Simulation summary

[HSE06] monoclinic Rb2Bi2NpS6 [C2/m]: calculated least direct gap = 2.34 eV
[r²SCAN] monoclinic potassium hydrogen disilicate [C2/m]: bulk over shear modulus = 2.02, longitudinal sound speed = 4.85 km/s, transverse sound speed = 2.65 km/s, mean sound speed = 2.95 km/s, Debye temperature = 367 K, minimum lattice thermal conductivity = 0.99 W/(m K)
[r²SCAN] Sc2AuSi3 [Fmmm] (remark: metallic, and in good metals electrons carry most of the heat): bulk over shear modulus = 2.04, longitudinal sound speed = 5.69 km/s, transverse sound speed = 3.10 km/s, mean sound speed = 3.46 km/s, Debye temperature = 395 K, minimum lattice thermal conductivity = 0.97 W/(m K)
[r2SCAN+rVV10] Fr2LiSbAt6 [Fm-3m]: formation energy = -0.9 eV/atom
[r²SCAN] orthorhombic FeAs4 [C2221], iron-57 Mössbauer spectra: isomer shift against α-iron (Fe) = 0.30 mm/s, quadrupole splitting (Fe) = -0.51 mm/s, field gradient Vzz (Fe) = -3.02 ×10²¹ V/m², field gradient's asymmetry (Fe) = 0.22
[r²SCAN] La2Fe2Al [P4/mbm]: electrons per atom (filled shells, La 5d) = 2.5, band centre from the Fermi level (filled shells, La 5d) = -1.93 eV, electrons per atom (filled shells, La 4f) = 0.2, band centre from the Fermi level (filled shells, La 4f) = -1.20 eV, electrons per atom (filled shells, Fe 3d) = 6.7, band centre from the Fermi level (filled shells, Fe 3d) = -2.36 eV
[r²SCAN] Ti2PtAs2 [P63/mmc]: permittivity at 633 nm (ε1) = 2.3, permittivity at 633 nm (ε2) = 19
[r²SCAN] monoclinic Y2MoCrC3 [Cm]: field gradient Vzz (Mo) = -3.77 ×10²¹ V/m², field gradient's asymmetry (Mo) = 0.35, quadrupole coupling size (Mo) = 2.00 MHz, highest NQR line (Mo) = 0.587 MHz, field gradient Vzz (Cr) = -1.31 ×10²¹ V/m², field gradient's asymmetry (Cr) = 0.61
[r²SCAN] Li6U2ZrN6 [P-31m]: largest spin moment within a sphere = 1.52 μB
[r2SCAN+U shifted to the HSE06 gap] Na2NiCoF8 [Cmmm]: onset of direct absorption at 1 per μm = 3.70 eV, calculated onset above band gap = 0.14 eV, onset of direct absorption at 10 per μm = 4.28 eV, direct absorption at 589 nm = 0.00 per μm, efficiency of an ideal solar cell 0.5 μm thick by direct absorption = 0.4 %
[r2SCAN+rVV10] 6H-CdI2 [P-3m1]: bulk over shear modulus = 1.97, longitudinal sound speed = 2.36 km/s, transverse sound speed = 1.30 km/s, mean sound speed = 1.44 km/s, Debye temperature = 130 K, minimum lattice thermal conductivity = 0.25 W/(m K); vs observed: CdI2 (CdI2 type, P-3m1): longitudinal speed of sound 2.312 km/s (298 K, Hill average of single-crystal elastic constants, Brillouin scattering), transverse speed of sound 1.224 km/s (298 K, Hill average of single-crystal elastic constants, Brillouin scattering), Debye temperature 123.7 K (298 K, from elastic constants, Hill average from single-crystal constants, Brillouin scattering)
[r²SCAN] LaSc2Ir9 [R-3m]: reflectance (450 nm) = 63 %, reflectance (550 nm) = 66 %, reflectance (633 nm) = 66 %, reflectance (650 nm) = 66 %